Relaxed structures from a DFT study of a Ge vacancy near the interface of SiO2 on relaxed Si0.25Ge0.75(001)

They can include metastable forms and reference structures, such as a clean host or a free molecule. Learned potentials proposed many of the starting structures, and made any amorphous part.

A periodic cell (Ge69H4O72Si66, charge -3, net moment 1 μB), relaxed in r2SCAN:
211
Lattice="11.2212 0 0 0 11.2212 0 0.0683 0.5976 30.4881" pbc="T T T"
O 10.556 5.548 0.083
O 11.138 0.327 0.335
O 3.566 11.135 0.434
Ge 6.676 1.186 0.529
Ge 1.671 7.427 0.528
O 5.37 9.298 0.457
Si 4.799 4.826 0.736
Si 6.681 6.391 0.747
Si 0.97 1.488 0.837
Si 9.63 4.491 0.918
Si 10.086 10.388 0.85
Si 5.883 8.383 1.738
Si 2.762 0.376 1.84
Ge 2.908 5.809 1.905
Ge 5.65 2.941 1.96
Ge 0.09 8.656 1.994
Ge 8.349 0.198 2.062
Ge 11.048 3.037 2.132
Ge 8.309 5.759 2.343
Ge 4.307 7.27 3.306
Ge 7.039 9.828 3.349
Ge 1.581 10.04 3.34
Ge 4.16 1.599 3.365
Ge 1.45 4.408 3.372
Ge 9.858 7.278 3.465
Ge 9.715 1.6 3.565
Ge 7.013 4.191 3.612
Ge 5.613 0.116 4.737
Ge 0.045 0.136 4.804
Si 2.795 2.985 4.802
Ge 5.57 5.747 4.82
Ge 11.229 5.768 4.824
Si 2.914 8.628 4.767
Si 8.487 8.647 4.864
Si 8.428 2.95 5.031
Ge 1.471 7.218 6.142
Ge 1.347 1.663 6.228
Si 4.166 4.357 6.19
Ge 7.063 7.184 6.164
Si 4.231 9.985 6.172
Si 9.806 10.049 6.246
Ge 7.085 1.429 6.281
Si 9.906 4.315 6.273
Ge 2.811 0.17 7.544
Ge 5.613 2.943 7.542
Ge 2.786 5.738 7.594
Ge 8.472 5.75 7.566
Ge 0.018 8.618 7.555
Ge 5.658 8.632 7.571
Ge 8.781 0.43 7.838
Ge 10.912 2.694 7.824
Ge 1.337 4.25 8.908
Ge 4.218 7.197 8.948
Ge 7.165 10.044 8.902
Ge 4.203 1.577 9.007
Ge 7.119 4.268 8.986
Ge 9.832 7.197 9.002
Ge 1.372 10.046 9.026
Ge 10.987 0.368 10.227
Si 8.645 2.826 10.257
Si 2.804 2.993 10.368
Ge 5.626 5.73 10.35
Ge 11.225 5.704 10.365
Si 2.837 8.607 10.367
Si 8.431 8.62 10.366
Ge 5.678 11.365 10.361
Ge 1.403 1.557 11.713
Ge 7.137 1.619 11.714
Si 4.204 4.348 11.726
Si 9.803 4.293 11.723
Ge 1.442 7.148 11.719
Ge 7.042 7.181 11.727
Si 4.25 9.972 11.72
Si 9.848 9.992 11.679
Ge 11.176 8.546 13.048
Ge 5.665 3.035 13.113
Ge 8.434 5.718 13.106
Ge 2.895 11.395 13.1
Ge 8.487 11.35 13.135
Ge 0.031 3.001 13.165
Ge 2.828 5.711 13.168
Ge 5.593 8.569 13.153
Ge 1.396 9.952 14.378
Ge 4.339 1.601 14.544
Ge 9.841 7.09 14.528
Ge 7.092 9.919 14.549
Ge 9.843 1.596 14.585
Ge 6.998 4.454 14.637
Ge 4.139 7.186 14.601
Ge 1.444 4.331 14.689
Si 8.424 3.005 15.95
Si 8.512 8.527 15.915
Si 2.661 8.592 15.892
Ge 0.084 11.347 15.921
Si 2.881 2.87 16.022
Ge 5.763 11.361 15.977
Ge 11.248 5.814 16.109
Ge 5.567 5.919 16.113
Ge 3.767 10.37 17.008
Si 2.037 0.859 17.105
Si 10.319 9.512 17.088
Si 0.835 7.829 17.236
Si 7.222 1.542 17.316
Si 4.267 4.295 17.355
Si 7.061 7.388 17.404
Ge 9.896 4.202 17.451
H 10.893 3.166 17.997
O 8.423 0.925 18.311
O 7.73 6.294 18.412
Si 5.558 2.671 18.503
O 3.319 5.067 18.521
O 6.494 8.551 18.46
H 3.95 10.015 18.486
O 9.912 9.946 18.646
O 1.863 0.81 18.785
O 1.032 7.701 18.904
O 4.38 1.614 18.976
Si 8.888 5.494 19.197
Si 9.025 11.086 19.363
Si 2.943 1.583 19.703
O 0.905 5.211 19.678
Si 2.397 4.617 19.766
O 9.949 6.596 19.781
O 2.293 3.037 19.898
O 6.215 3.18 19.911
Si 6.673 9.162 19.941
Si 0.329 6.7 19.956
O 7.736 10.371 20.057
O 9.984 0.616 20.47
O 8.166 4.827 20.513
O 5.237 9.702 20.51
Si 6.718 4.267 20.963
O 5.597 5.436 21.044
O 7.156 8.005 20.998
O 3.211 0.979 21.173
O 2.991 5.128 21.178
O 3.981 7.516 21.276
O 0.665 7.157 21.476
Si 4.236 5.979 21.702
Si 4.441 8.995 21.736
Si 10.579 11.469 21.934
O 3.149 9.826 22.22
O 10.074 9.955 22.173
O 0.968 11.452 22.189
O 6.851 3.509 22.38
Si 2.579 11.345 22.369
Si 6.951 7.985 22.602
O 5.554 8.775 22.928
O 9.935 1.246 23.03
Si 0.515 6.902 23.055
O 6.917 6.471 23.156
O 4.244 5.833 23.318
O 11.032 5.486 23.39
O 8.163 8.671 23.376
Si 9.681 9.145 23.499
O 10.769 7.998 23.727
O 3.11 0.656 23.808
O 1.944 6.994 23.791
Si 6.58 3.06 23.896
O 5.201 2.242 24.056
O 7.728 2.008 24.328
Si 9.34 1.959 24.35
O 9.859 3.465 24.371
Si 3.222 6.305 24.485
Si 10.151 5.006 24.659
Si 7.185 5.929 24.663
O 6.589 4.421 24.798
O 8.787 5.855 24.844
O 9.676 10.077 24.782
Si 4.094 1.39 24.872
O 2.803 5.013 25.344
O 3.936 7.396 25.436
O 9.804 1.221 25.715
O 3.2 2.448 25.692
O 6.528 6.999 25.698
O 4.781 11.594 25.944
O 10.989 5.16 26.02
Si 10.232 10.911 26.01
O 0.626 10.796 26.105
Si 3.228 3.885 26.416
Si 5.193 7.602 26.439
O 5.227 9.172 26.853
O 4.669 4.207 27.061
Si 4.523 10.601 27.225
O 2.912 10.452 27.343
O 9.595 10.295 27.359
Si 1.432 11.047 27.5
O 2.197 3.855 27.628
Si 10.74 5.101 27.616
O 1.333 1.401 27.792
O 5.006 6.721 27.778
O 9.231 5.595 27.943
O 10.953 3.572 28.154
Si 5.25 5.173 28.226
O 6.815 4.781 28.311
O 0.595 6.115 28.279
Si 1.186 2.88 28.412
Si 10.312 9.76 28.717
O 0.65 10.244 28.662
O 5.042 11.176 28.655
O 10.36 8.162 28.866
Si 8.076 5.448 29.076
Si 0.196 7.091 29.532
O 4.527 4.973 29.646
H 7.403 2.31 29.741
O 7.528 6.845 29.727
O 9.502 10.407 29.938
O 1.575 2.84 29.96
O 8.665 4.482 30.247
Si 5.103 11.353 30.315
H 2.729 9.033 30.428

A periodic cell (Ge69H4O72Si66, charge -2), relaxed in r2SCAN:
211
Lattice="11.2212 0 0 0 11.2212 0 0.0683 0.5976 30.4881" pbc="T T T"
O 10.562 5.553 0.085
O 11.134 0.329 0.34
O 3.567 11.127 0.441
Ge 6.672 1.179 0.523
Ge 1.671 7.429 0.512
O 5.368 9.292 0.452
Si 4.798 4.823 0.729
Si 6.684 6.385 0.741
Si 0.97 1.489 0.83
Si 10.083 10.386 0.841
Si 9.634 4.492 0.908
Si 5.882 8.377 1.729
Si 2.76 0.376 1.837
Ge 2.908 5.813 1.89
Ge 5.653 2.937 1.952
Ge 0.091 8.655 1.981
Ge 8.345 0.194 2.055
Ge 11.052 3.04 2.126
Ge 8.313 5.754 2.336
Ge 4.3 7.27 3.3
Ge 7.035 9.823 3.339
Ge 1.576 10.038 3.334
Ge 4.159 1.603 3.358
Ge 1.456 4.416 3.358
Ge 9.858 7.279 3.448
Ge 9.711 1.602 3.549
Ge 7.012 4.19 3.604
Ge 5.604 0.108 4.722
Ge 0.037 0.138 4.792
Si 2.8 2.996 4.792
Ge 5.569 5.745 4.81
Ge 0.014 5.777 4.807
Si 2.909 8.63 4.763
Si 8.479 8.635 4.85
Si 8.431 2.949 5.022
Ge 1.47 7.226 6.139
Ge 1.346 1.669 6.204
Si 9.918 4.321 6.248
Si 4.174 4.36 6.187
Ge 7.06 7.173 6.16
Si 4.223 9.985 6.167
Si 9.79 10.046 6.22
Ge 7.077 1.422 6.253
Ge 2.808 0.191 7.536
Ge 5.619 2.929 7.54
Ge 11.216 8.625 7.548
Ge 2.789 5.744 7.588
Ge 8.487 5.742 7.561
Ge 5.653 8.628 7.563
Ge 8.754 0.411 7.811
Ge 10.93 2.715 7.805
Ge 1.345 4.262 8.902
Ge 4.217 7.2 8.936
Ge 7.151 10.039 8.893
Ge 4.203 1.579 9.01
Ge 7.183 4.205 8.966
Ge 9.829 7.196 9.005
Ge 1.326 10.096 8.991
Ge 10.958 0.414 10.337
Si 8.727 2.741 10.321
Ge 5.652 5.709 10.345
Si 2.809 3.006 10.363
Ge 11.233 5.708 10.361
Si 2.814 8.63 10.373
Si 8.418 8.618 10.358
Ge 5.675 11.361 10.357
Ge 1.419 1.603 11.749
Ge 7.133 1.592 11.735
Si 9.84 4.291 11.742
Si 4.212 4.352 11.725
Ge 1.44 7.153 11.717
Ge 7.04 7.178 11.725
Si 4.246 9.975 11.717
Si 9.797 9.992 11.707
Ge 11.182 8.555 13.047
Ge 5.67 3.044 13.116
Ge 8.429 5.711 13.102
Ge 2.897 11.387 13.11
Ge 0.046 3.021 13.213
Ge 2.833 5.718 13.171
Ge 5.585 8.565 13.154
Ge 8.464 11.343 13.182
Ge 1.394 9.955 14.391
Ge 4.346 1.6 14.545
Ge 9.843 7.086 14.519
Ge 9.845 1.598 14.604
Ge 7.003 4.453 14.648
Ge 4.141 7.186 14.608
Ge 7.077 9.9 14.574
Ge 1.465 4.346 14.717
Si 8.515 8.513 15.92
Si 2.663 8.593 15.899
Ge 0.086 11.348 15.933
Si 2.898 2.87 16.031
Si 8.428 3.01 15.963
Ge 5.757 11.357 15.987
Ge 11.252 5.822 16.116
Ge 5.57 5.919 16.119
Ge 3.766 10.367 17.019
Si 2.042 0.859 17.112
Si 10.317 9.51 17.092
Si 0.838 7.834 17.244
Si 7.221 1.544 17.323
Si 4.277 4.297 17.368
Si 7.064 7.383 17.416
Ge 9.9 4.21 17.462
H 10.908 3.173 17.985
O 8.424 0.914 18.299
O 7.726 6.282 18.416
Si 5.563 2.67 18.522
O 3.317 5.072 18.514
O 6.496 8.551 18.458
H 3.953 10.012 18.494
O 9.901 9.938 18.644
O 1.866 0.812 18.785
O 1.032 7.71 18.906
O 4.379 1.616 18.981
Si 8.889 5.498 19.213
Si 9.021 11.082 19.366
Si 2.941 1.589 19.711
O 0.905 5.22 19.668
Si 2.396 4.624 19.764
O 9.951 6.606 19.777
O 2.288 3.042 19.881
O 6.234 3.172 19.92
Si 6.668 9.16 19.945
Si 0.331 6.707 19.962
O 7.727 10.373 20.053
O 9.984 0.613 20.463
O 8.172 4.828 20.523
O 5.229 9.697 20.504
Si 6.723 4.266 20.977
O 5.595 5.428 21.04
O 7.154 8.004 20.999
O 3.204 0.988 21.179
O 2.992 5.129 21.173
O 3.983 7.514 21.28
O 0.669 7.162 21.477
Si 4.237 5.976 21.706
Si 4.438 8.995 21.738
Si 10.573 11.466 21.933
O 3.145 9.829 22.214
O 10.071 9.951 22.166
O 0.963 11.453 22.187
O 6.854 3.51 22.391
Si 2.573 11.347 22.373
Si 6.949 7.986 22.606
O 5.554 8.781 22.926
O 9.921 1.243 23.023
Si 0.52 6.907 23.059
O 6.909 6.472 23.157
O 4.242 5.824 23.319
O 11.04 5.489 23.388
O 8.164 8.669 23.375
Si 9.681 9.145 23.497
O 10.772 8.002 23.728
O 3.106 0.656 23.81
O 1.951 7 23.79
Si 6.579 3.06 23.909
O 5.198 2.245 24.062
O 7.725 2.006 24.339
Si 9.337 1.96 24.346
O 9.855 3.466 24.351
Si 3.224 6.306 24.487
Si 10.151 5.003 24.65
Si 7.188 5.931 24.664
O 6.591 4.424 24.806
O 8.79 5.858 24.835
O 9.678 10.082 24.776
Si 4.089 1.392 24.873
O 2.8 5.019 25.349
O 3.945 7.396 25.432
O 9.814 1.227 25.709
O 3.192 2.449 25.692
O 6.537 7.002 25.703
O 4.775 11.594 25.946
O 10.987 5.146 26.015
Si 10.234 10.915 26.004
O 0.627 10.793 26.106
Si 3.224 3.885 26.414
Si 5.198 7.602 26.439
O 5.229 9.171 26.857
O 4.666 4.202 27.06
Si 4.52 10.598 27.223
O 9.592 10.3 27.353
O 2.91 10.446 27.352
Si 1.431 11.043 27.501
O 2.194 3.856 27.629
Si 10.739 5.094 27.609
O 1.333 1.398 27.796
O 5.009 6.718 27.778
O 9.23 5.593 27.94
O 10.951 3.57 28.161
Si 5.248 5.169 28.22
O 6.812 4.773 28.315
O 0.591 6.115 28.272
Si 1.186 2.879 28.408
Si 10.307 9.762 28.709
O 0.645 10.243 28.665
O 5.04 11.176 28.655
O 10.352 8.164 28.866
Si 8.076 5.443 29.069
Si 0.19 7.092 29.52
O 4.526 4.971 29.645
H 7.404 2.314 29.745
O 7.53 6.84 29.727
O 9.496 10.407 29.934
O 1.577 2.839 29.96
O 8.669 4.479 30.244
Si 5.1 11.347 30.308
H 2.732 9.039 30.428

A periodic cell (Ge69H4O72Si66, charge -1, net moment 1 μB), relaxed in r2SCAN:
211
Lattice="11.2212 0 0 0 11.2212 0 0.0683 0.5976 30.4881" pbc="T T T"
O 10.602 5.536 0.107
O 11.19 0.295 0.373
Ge 6.702 1.164 0.524
Ge 1.696 7.417 0.517
O 5.405 9.281 0.461
O 3.605 11.113 0.464
Si 4.825 4.809 0.739
Si 1.009 1.478 0.841
Si 6.712 6.37 0.759
Si 10.115 10.368 0.85
Si 9.661 4.476 0.91
Si 5.912 8.367 1.737
Si 2.805 0.368 1.855
Ge 2.931 5.799 1.894
Ge 5.69 2.92 1.96
Ge 0.117 8.633 1.994
Ge 8.377 0.186 2.056
Ge 11.073 3.019 2.131
Ge 8.344 5.731 2.353
Ge 4.326 7.254 3.298
Ge 7.076 9.816 3.345
Ge 1.598 10.029 3.339
Ge 4.218 1.587 3.389
Ge 1.482 4.388 3.355
Ge 9.889 7.252 3.466
Ge 9.741 1.583 3.557
Ge 7.045 4.166 3.62
Ge 0.065 0.129 4.805
Ge 5.676 0.093 4.765
Si 2.83 2.98 4.795
Ge 0.046 5.737 4.821
Ge 5.594 5.729 4.807
Si 2.94 8.619 4.751
Si 8.507 8.62 4.856
Si 8.482 2.931 5.046
Ge 1.508 7.195 6.113
Ge 7.083 7.162 6.149
Ge 1.375 1.657 6.216
Si 4.199 4.344 6.182
Si 4.257 9.971 6.158
Si 9.843 10.01 6.232
Ge 7.146 1.451 6.333
Si 9.934 4.302 6.295
Ge 2.848 0.172 7.515
Ge 0.036 8.563 7.525
Ge 5.653 8.595 7.546
Ge 5.621 2.935 7.564
Ge 2.828 5.746 7.572
Ge 8.492 5.747 7.568
Ge 8.772 0.26 7.894
Ge 11.03 2.735 7.864
Ge 1.385 4.311 8.916
Ge 4.212 7.207 8.94
Ge 1.406 10.009 8.932
Ge 7.104 9.984 8.927
Ge 4.199 1.575 9.009
Ge 7.091 4.31 8.968
Ge 9.833 7.197 9.004
Ge 11.015 0.26 10.154
Si 8.541 2.935 10.352
Si 2.81 3.011 10.356
Ge 5.599 5.75 10.365
Ge 11.231 5.724 10.366
Si 2.826 8.612 10.374
Si 8.394 8.582 10.367
Ge 5.656 11.363 10.363
Ge 1.344 1.613 11.656
Ge 7.089 1.612 11.737
Si 9.811 4.343 11.749
Si 4.186 4.364 11.734
Ge 1.428 7.169 11.721
Si 4.221 9.985 11.716
Si 9.762 10.005 11.654
Ge 7.004 7.182 11.751
Ge 11.161 8.589 13.022
Ge 5.639 3.062 13.124
Ge 8.402 5.735 13.124
Ge 2.83 11.402 13.062
Ge 11.225 3.016 13.177
Ge 2.808 5.729 13.176
Ge 5.558 8.586 13.166
Ge 8.459 11.371 13.15
Ge 1.362 9.976 14.383
Ge 4.287 1.618 14.517
Ge 9.812 7.127 14.511
Ge 9.824 1.607 14.598
Ge 4.117 7.197 14.612
Ge 7.061 9.934 14.553
Ge 1.428 4.349 14.693
Ge 6.979 4.463 14.658
Si 8.486 8.548 15.913
Si 2.636 8.609 15.887
Ge 0.062 11.36 15.931
Si 2.86 2.883 16.02
Si 8.411 3.021 15.96
Ge 5.722 11.387 15.955
Ge 11.221 5.841 16.091
Ge 5.548 5.93 16.122
Ge 3.748 10.38 17.002
Si 2.02 0.868 17.109
Si 10.293 9.525 17.093
Si 0.814 7.845 17.237
Si 7.2 1.558 17.317
Ge 9.883 4.228 17.449
Si 4.253 4.301 17.359
Si 7.044 7.402 17.411
H 10.911 3.196 17.944
O 8.397 0.907 18.28
O 7.727 6.301 18.39
Si 5.537 2.674 18.52
O 3.299 5.078 18.501
O 6.475 8.562 18.452
H 3.952 10.017 18.471
O 9.882 9.95 18.642
O 1.848 0.811 18.776
O 1.012 7.708 18.892
O 4.357 1.61 18.96
Si 8.873 5.509 19.205
Si 8.997 11.091 19.367
O 0.892 5.22 19.648
Si 2.924 1.587 19.707
Si 2.382 4.625 19.756
O 9.939 6.607 19.774
O 2.275 3.043 19.859
O 6.192 3.184 19.918
Si 6.644 9.167 19.946
Si 0.321 6.705 19.959
O 7.702 10.382 20.046
O 9.957 0.621 20.463
O 8.146 4.828 20.498
O 5.203 9.7 20.497
Si 6.701 4.273 20.975
O 5.583 5.443 21.041
O 7.136 8.011 20.993
O 3.191 0.992 21.173
O 2.982 5.123 21.163
O 3.953 7.517 21.264
O 0.672 7.145 21.473
Si 4.218 5.984 21.701
Si 4.41 8.995 21.732
Si 10.558 11.472 21.933
O 3.12 9.833 22.206
O 10.07 9.952 22.16
O 0.948 11.473 22.179
O 6.846 3.511 22.382
Si 2.558 11.353 22.372
Si 6.933 7.996 22.603
O 5.527 8.774 22.917
O 9.901 1.238 23.029
Si 0.507 6.889 23.056
O 6.916 6.482 23.155
O 4.226 5.839 23.313
O 11.033 5.466 23.382
O 8.137 8.707 23.366
Si 9.668 9.142 23.486
O 10.733 7.972 23.7
O 3.099 0.655 23.808
O 1.928 6.993 23.805
Si 6.568 3.063 23.903
O 5.189 2.242 24.052
O 7.716 2.018 24.343
Si 9.327 1.951 24.358
O 9.869 3.449 24.385
Si 3.214 6.306 24.492
Si 10.152 4.993 24.656
Si 7.184 5.93 24.66
O 6.569 4.43 24.794
O 8.785 5.838 24.839
O 9.698 10.057 24.78
Si 4.088 1.387 24.871
O 2.812 5.01 25.354
O 3.936 7.392 25.442
O 9.79 1.203 25.718
O 3.198 2.44 25.703
O 6.533 6.999 25.701
O 4.779 11.588 25.942
O 10.995 5.159 26.016
Si 10.235 10.899 26.008
O 0.63 10.799 26.114
Si 3.237 3.879 26.419
Si 5.197 7.597 26.441
O 5.23 9.164 26.863
O 4.68 4.192 27.071
Si 4.527 10.594 27.22
O 9.6 10.274 27.36
O 2.918 10.451 27.362
Si 1.437 11.042 27.506
O 2.213 3.853 27.641
Si 10.757 5.098 27.609
O 1.337 1.393 27.817
O 5.018 6.712 27.784
O 9.252 5.599 27.954
O 10.968 3.576 28.169
Si 5.264 5.164 28.222
O 6.831 4.774 28.323
O 0.61 6.117 28.278
Si 1.2 2.879 28.416
Si 10.32 9.751 28.715
O 0.658 10.229 28.669
O 5.055 11.165 28.659
O 10.361 8.156 28.903
Si 8.096 5.438 29.075
Si 0.21 7.082 29.529
O 4.557 4.963 29.659
H 7.439 2.313 29.757
O 7.554 6.831 29.751
O 9.519 10.409 29.944
O 1.593 2.837 29.971
O 8.69 4.473 30.252
Si 5.128 11.331 30.306
H 2.762 9.033 30.455

A periodic cell (Ge69H4O72Si66, charge -1, net moment 1 μB), relaxed in r2SCAN:
211
Lattice="11.2212 0 0 0 11.2212 0 0.0683 0.5976 30.4881" pbc="T T T"
O 10.566 5.56 0.095
O 11.139 0.318 0.352
O 3.572 11.139 0.43
Ge 6.676 1.177 0.514
Ge 1.671 7.421 0.495
O 5.364 9.301 0.462
Si 4.794 4.821 0.715
Si 6.681 6.387 0.725
Si 0.971 1.486 0.823
Si 10.085 10.375 0.837
Si 9.633 4.496 0.901
Si 5.881 8.375 1.723
Si 2.767 0.373 1.825
Ge 5.653 2.939 1.935
Ge 2.91 5.813 1.881
Ge 8.346 0.189 2.044
Ge 0.098 8.639 1.972
Ge 11.051 3.039 2.115
Ge 8.307 5.762 2.325
Ge 4.166 1.601 3.346
Ge 1.458 4.409 3.344
Ge 4.302 7.266 3.294
Ge 7.044 9.819 3.331
Ge 1.596 10.017 3.309
Ge 9.859 7.272 3.444
Ge 9.715 1.597 3.53
Ge 7.001 4.202 3.581
Ge 0.058 0.123 4.739
Ge 5.603 0.096 4.708
Si 2.814 3.001 4.777
Ge 0.025 5.769 4.801
Ge 5.568 5.752 4.809
Si 2.918 8.619 4.761
Si 8.48 8.63 4.845
Si 8.416 2.951 4.979
Ge 1.475 7.215 6.138
Ge 7.06 1.451 6.219
Ge 1.383 1.618 6.156
Si 9.868 4.332 6.214
Si 4.179 4.355 6.186
Ge 7.065 7.174 6.161
Si 4.234 9.979 6.165
Si 9.847 10.024 6.178
Ge 2.824 0.173 7.538
Ge 5.619 2.936 7.547
Ge 2.777 5.719 7.586
Ge 8.477 5.746 7.573
Ge 0.016 8.616 7.551
Ge 5.681 8.648 7.563
Ge 8.777 0.412 7.679
Ge 10.957 2.705 7.663
Ge 1.317 4.227 8.937
Ge 4.221 7.199 8.939
Ge 7.192 10.081 8.922
Ge 4.206 1.577 9.008
Ge 7.167 4.22 8.982
Ge 9.835 7.198 9.002
Ge 1.345 10.082 8.999
Ge 11.021 0.377 10.372
Si 8.658 2.801 10.392
Si 2.811 2.988 10.377
Ge 5.646 5.72 10.358
Ge 11.217 5.706 10.373
Si 2.824 8.62 10.379
Si 8.442 8.624 10.367
Ge 5.679 11.376 10.369
Si 4.207 4.357 11.732
Ge 1.445 7.146 11.721
Ge 7.041 7.191 11.73
Si 4.254 9.971 11.721
Si 9.808 9.993 11.726
Ge 1.432 1.603 11.78
Ge 7.111 1.593 11.776
Si 9.834 4.309 11.777
Ge 5.656 3.055 13.14
Ge 8.423 5.731 13.123
Ge 11.191 8.549 13.059
Ge 2.91 11.381 13.126
Ge 0.044 3.022 13.231
Ge 2.831 5.717 13.183
Ge 5.589 8.569 13.166
Ge 8.47 11.346 13.198
Ge 1.402 9.951 14.4
Ge 9.845 7.093 14.535
Ge 4.343 1.601 14.564
Ge 9.845 1.6 14.621
Ge 4.142 7.187 14.616
Ge 7.079 9.904 14.585
Ge 1.464 4.348 14.731
Ge 6.998 4.464 14.662
Si 8.515 8.518 15.931
Si 2.667 8.593 15.91
Ge 0.09 11.344 15.937
Si 2.895 2.87 16.043
Si 8.427 3.019 15.972
Ge 5.759 11.36 15.997
Ge 11.249 5.822 16.128
Ge 5.566 5.922 16.131
Ge 3.77 10.368 17.029
Si 2.044 0.858 17.121
Si 10.318 9.512 17.102
Si 7.219 1.551 17.331
Si 0.839 7.835 17.252
Si 4.273 4.3 17.38
Si 7.062 7.385 17.426
Ge 9.9 4.212 17.475
H 10.912 3.169 17.974
O 8.428 0.915 18.289
O 7.727 6.275 18.409
Si 5.559 2.672 18.536
O 3.308 5.08 18.511
O 6.495 8.551 18.461
H 3.961 10.012 18.501
O 9.904 9.947 18.647
O 1.864 0.809 18.788
O 1.034 7.712 18.908
O 4.375 1.616 18.982
Si 8.887 5.503 19.223
Si 9.019 11.089 19.37
Si 2.936 1.591 19.718
O 0.899 5.225 19.667
Si 2.389 4.628 19.766
O 9.949 6.616 19.772
O 2.282 3.046 19.866
O 6.238 3.173 19.925
Si 0.329 6.713 19.968
Si 6.665 9.164 19.951
O 7.72 10.382 20.043
O 9.979 0.621 20.464
O 8.17 4.833 20.529
O 5.224 9.699 20.503
Si 6.722 4.269 20.987
O 5.593 5.428 21.04
O 7.158 8.01 21.002
O 3.196 0.995 21.184
O 2.991 5.126 21.173
O 3.978 7.513 21.271
O 0.667 7.169 21.48
Si 4.234 5.978 21.706
Si 4.431 8.993 21.737
Si 10.566 11.469 21.936
O 3.138 9.829 22.207
O 10.054 9.956 22.162
O 0.956 11.45 22.187
O 6.854 3.508 22.396
Si 2.566 11.344 22.375
Si 6.946 7.987 22.609
O 5.546 8.777 22.924
O 9.917 1.246 23.024
Si 0.514 6.913 23.063
O 6.909 6.471 23.155
O 4.239 5.831 23.319
O 11.03 5.496 23.384
O 8.156 8.672 23.384
Si 9.673 9.151 23.497
O 10.768 8.011 23.728
O 3.102 0.65 23.811
O 1.945 7.002 23.793
Si 6.576 3.058 23.914
O 5.192 2.246 24.063
O 7.721 2.004 24.348
Si 9.333 1.962 24.348
O 9.846 3.47 24.349
Si 3.219 6.306 24.487
Si 10.145 5.006 24.646
Si 7.185 5.93 24.663
O 6.587 4.424 24.808
O 8.787 5.861 24.841
O 9.675 10.092 24.774
Si 4.085 1.389 24.871
O 2.795 5.012 25.342
O 3.936 7.391 25.44
O 9.819 1.234 25.712
O 3.185 2.441 25.694
O 6.531 7 25.703
O 4.772 11.591 25.944
O 10.986 5.143 26.01
Si 10.234 10.921 26.002
O 0.627 10.79 26.109
Si 3.219 3.881 26.407
Si 5.195 7.6 26.438
O 5.229 9.168 26.86
O 4.661 4.199 27.055
Si 4.52 10.595 27.217
O 9.591 10.304 27.353
O 2.912 10.443 27.363
Si 1.432 11.038 27.502
O 2.192 3.855 27.627
Si 10.737 5.085 27.601
O 1.334 1.391 27.807
O 5.01 6.718 27.781
O 9.23 5.588 27.939
O 10.948 3.564 28.16
Si 5.242 5.166 28.211
O 6.805 4.766 28.322
O 0.588 6.104 28.273
Si 1.185 2.876 28.402
Si 10.306 9.758 28.701
O 0.645 10.236 28.668
O 5.049 11.173 28.65
O 10.349 8.16 28.863
Si 8.072 5.44 29.061
Si 0.185 7.086 29.508
O 4.516 4.968 29.639
H 7.421 2.323 29.75
O 7.531 6.841 29.721
O 9.498 10.395 29.936
O 1.573 2.84 29.959
O 8.666 4.484 30.245
Si 5.103 11.348 30.295
H 2.737 9.039 30.438
